First-principles data

## a Si dangling bond (backed by two N and one O) near the interface of Si4O5N2 on Si(001), 1.9 Å into the amorphous Si4O5N2 from interface 1, total charge 0, reaction: Si-H + H2S → Si-SH + H2
RPBE results
remark: one path at one site in one model; an end point may not be fully relaxed; the products have a lower arrangement; not checked against measurements
energy of the final state relative to the neutral passivated site alone and H2S in the gas: 0.86 eV